DFT (LDA) gives polar o-Hf₀.₅Zr₀.₅O₂ with 6.25% of the cations replaced by Ho and 1.56% of the O sites left vacant as compensation (fully relaxed, single Hf₁₅Zr₁₅Ho₂O₆₃ SQS) (remark: not checked against measurements) a lattice constant a of 5.208 Å, a lattice constant b of 5.012 Å and a lattice constant c of 5.041 Å.